orthorhombic hafnium germanate (010) (space group Cmmm) (9.9 Å slab) was studied in r2SCAN, where its electron affinity equals 5.81 eV.

Within r2SCAN+D3(BJ), a freestanding sheet of monoclinic Hf2Zr2S7Se (space group Cm) (1-layer) is found to have a cleavage energy of 0.33 J/m2.